Computed values

Formula & Space group & System & Method & Remark & Result \\
\hline
FeOsRhGe & F$\bar{4}$3m, cubic & - & HSE06 & - & bulk modulus 245 GPa \\
Ge$_{3}$Si$_{2}$C & I$\bar{4}$m2, tetragonal & - & r2SCAN & - & volume 18.0 Å³ per atom \\
Ga$_{5}$P$_{2}$AsSb$_{2}$ & R3m, rhombohedral & - & r2SCAN & - & density 5.028 g/cm³; mean distance to the nearest neighbour 2.441 Å; lattice constant a 4.081 Å; lattice constant c 50.09 Å; mean distance from the Ga site to its 4 nearest neighbours 2.503 Å \\
LaPt$_{2}$GaGe & I4mm, tetragonal & - & r2SCAN & - & resistivity times mean free path, ρλ (along c) 12.18 10⁻¹⁶ Ω m² \\
rubidium hexafluoronickelate(IV) & Fm$\bar{3}$m, cubic & - & r2SCAN & without LO-TO splitting & highest zone-center phonon frequency 648 cm⁻¹ \\
YFCl2 & P63/mmc & on the lattice of YFBr2 & HSE06+D3 & - & computed smallest direct gap 6.120 eV \\
ZnPbPAs & R3m, rhombohedral & on the lattice of ZnSnPAs & HSE06 & - & density of states within about 0.2 eV of the Fermi level 0.012 states/eV per atom \\
CsGaAsH & P3m1 & - & WC & - & volume 24.1 Å³ per atom \\
Sr3CaMg2Se6 & C2 & - & r2SCAN & doubtful: the cell and its end members may not have kept one structure & energy of mixing from Ca2MgSe3 and Sr2MgSe3 in the Immm structure 4.871 meV/atom \\
Li$_{2}$BeSiSe$_{4}$ & I$\bar{4}$, tetragonal & - & WC & - & computed band gap 2.59 eV \\
YLaInSn & F-43m & - & r2SCAN & - & volume 28.9 Å³ per atom \\
Ca$_{2}$MoO$_{5}$ & C2, monoclinic & - & PET-OMAD-S (machine-learned potential) & - & volume 14.8 Å³ per atom \\